[HSE] Na3Cr3GeSe8 (R-3m): calculated min. direct gap = 0.63 eV
[HSE] C17H14O (P-1): calculated min. direct gap = 2.70 eV, calculated Eg^SOC = 2.68 eV
[HSE] K3Ac2NpS6 (C2/m): calculated min. direct gap = 2.32 eV
[HSE] YAlSe3 (Pm): calculated min. direct gap = 2.48 eV, calculated Eg^SOC = 2.37 eV
[r2SCAN+rVV10] RbPuGeS4 (P-1): calculated min. direct gap = 0.84 eV, calculated Eg^SOC = 0.64 eV
[HSE] BaGaNbO5 (C2/c): calculated min. direct gap = 4.51 eV, calculated Eg^SOC = 4.43 eV
[r2SCAN+rVV10] Li3SmTe3 (R-3) (remark: 4f levels left out): calculated min. direct gap = 2.45 eV, calculated Eg^SOC = 1.78 eV, calculated lowest direct bandgap including spin-orbit interaction = 2.28 eV
[HSE] SrPbBr4 (P2/m): calculated min. direct gap = 4.29 eV, calculated Eg^SOC = 3.51 eV, calculated lowest direct bandgap including spin-orbit interaction = 3.67 eV